TiN(100) (bare) versus OH-terminated a-SiO2 at 4.1 per nm², initial uptake of (1-ethyl-1,4-cyclohexadiene)(ethylbenzene)ruthenium after the inhibitor butylphosphonic acid (100 Pa; a full layer wherever it stays), at 10 Pa precursor | transition-state theory on rev-vdW-DF2//r²SCAN+rVV10 (no better than guessing on published processes) (remark: this method missed its lab check on sticking probabilities; first steps on ideal surfaces, not a film's selectivity; one patch of a glass that a learned potential made; the reference surface relaxed to a lower form; the slab has a lower form; this approach missed its lab check on selectivity; uptake on SiO2 may be too low; uptake on TiN(100) may be too low) | log10(rate on TiN(100) / rate on SiO2) at 150 °C -75.6 | log10(rate on TiN(100) / rate on SiO2) at 250 °C -62.2 | log10(rate on TiN(100) / rate on SiO2) at 350 °C -53.0